First-principles data

crystal	symmetry	system	theory	remark	isotropic ²⁹Si hyperfine coupling a [MHz]	axial ²⁹Si hyperfine coupling b (A∥ = a + 2b) [MHz]
4H-carborundum	P6₃mc, No. 186	substitutional vanadium impurity at the silicon site complexed with a substitutional germanium impurity at the silicon site, 4H polytype, charge 0, spin 1/2, on the hexagonal site of Si and the quasi-cubic site of Si, about Cs symmetry, nucleus: Si with 4 C at 1.86 to 1.90 Å, 3.15 Å from the atom with the most spin, mean of 2 alike	DD-PBE0 on HSE06 geometries	the isotropic part lacks core polarization	-27.5	-1.72
diamond cubic elemental silicon	Fd-3m, No. 227	manganese at an interstitial site complexed with substitutional gallium, charge 0, spin 2, about Cs symmetry, nucleus: Si with 3 Si at 2.35 to 2.39 Å, 1 Ga at 2.47 Å and 1 Mn at 2.70 Å, 2.7 Å from the atom with the most spin, mean of 2 alike	r2SCAN on HSE06 geometries	the isotropic part lacks core polarization	-6.82	-2.24